Simulation summary

| Crystal | Method | Remark | Result |
|---|---|---|---|
| amorphous silicon-boron-carbon-nitrogen (6 at.% Si, 77 at.% B, 12 at.% C and 5 at.% N, ρ = 1.938 g/cm³) | r2SCAN+rVV10 | a learned potential made the glass; this method failed its lab check; its conductivities tend to be low | Allen-Feldman thermal conductivity (100 K) 0.379 W/(m K); Allen-Feldman thermal conductivity (150 K) 0.631 W/(m K); Allen-Feldman thermal conductivity (200 K) 0.841 W/(m K); Allen-Feldman thermal conductivity (250 K) 1.00 W/(m K); Allen-Feldman thermal conductivity (400 K) 1.29 W/(m K); Allen-Feldman thermal conductivity (500 K) 1.38 W/(m K) |
| amorphous Ga–Ge–Se (26 at.% Ga, 40 at.% Ge and 34 at.% Se) | r2SCAN+rVV10 | a learned potential made the glass; this method failed its lab check; its conductivities tend to be low | Allen-Feldman thermal conductivity (600 K) 0.293 W/(m K) |